DFT results

At the r2SCAN+rVV10 level, Bi₁₀Ca₂O₁₇ (space group P1, triclinic) shows a max ν_NQR(²⁰⁹Bi) of 136.0 MHz.